formula & case & method & remark & shortest edge of the pseudocubic cell [Å] & middle edge of the pseudocubic cell [Å] & longest edge of the pseudocubic cell [Å] \\
\hline
yttrium–gallium co-doped tetragonal Hf0.5Zr0.5O2 (P42/nmc), on 3.12% and 3.12% of cation sites respectively, with 1.56% of O sites vacant as compensation & stress-free, one quasi-random Hf15Zr15YGaO63 cell & r2SCAN+rVV10 & not checked against measurements & 5.074 & 5.079 & 5.185 \\
polar orthorhombic (Pca21) HfO2 & clamped to the polar phase's (111) plane at -3% biaxial strain, in its own lowest orientation & PBEsol & not checked against measurements & 4.973 & 4.989 & 5.159 \\
Hf0.5Zr0.5O2 in the centrosymmetric orthorhombic Pbcn structure with aluminum substituting for 12.5% of the cations and fluorine for 6.25% of the anions & stress-free, one quasi-random Hf14Zr14Al4O60F4 cell & r2SCAN & not checked against measurements & 4.959 & 5.121 & 5.378 \\
polar orthorhombic (Pca21) Hf0.5Zr0.5O2 with Ce on 6.25% of the cation sites & clamped to the polar phase's (001) plane at -2% biaxial strain, in its own lowest orientation, one quasi-random Hf15Zr15Ce2O64 cell & r2SCAN & not checked against measurements & 4.977 & 5.180 & 5.306 \\